Cs3KAg4F12 (P422) was studied in DFT (LDA) (remark: doubtful: it includes the strain energy of another functional's geometry), where its energy of mixing from CsAgF3 and KAgF3 in the I4/mcm structure equals -0.021 meV/atom.